free-standing (100) slab of polar orthorhombic (Pca21) Hf$_{0.5}$Zr$_{0.5}$O$_{2}$ with 6 cation layers, polar axis c, Hf and Zr in alternate planes, 1×2 cell, bare, doped with 1 N for O and 1 F for O per 51 Å² cell, dopants in the outermost cation layer at the face with the lower vacuum level before doping | r2SCAN+rVV10 (remark: not checked against measurements; the doped film is only metastable) | shortest distance from N to F 3.37 Å | mean change in the bond vectors far from the dopants 0.01 Å